Simulation summary

Within DFT-PBEsol, Ga substituting for Au in Au12Ge (space group Im-3) (1 in 24) is found to have an average DOS within approximately ±0.4 eV of the Fermi level of 0.324 states/eV per atom.